CsCl-type ScAg / r²SCAN+rVV10 / crystal density: 6.45 g/cm^3 / E_compound − E_competing phases: -22 meV/atom / cohesive energy per atom: 3.95 eV atom⁻¹ / density of states at the Fermi level: 0.67 per eV per atom
KCdSb (P6_3/mmc, no. 194) / r²SCAN+rVV10 / theoretical Kane energy at the minimum direct band gap: 11.13 eV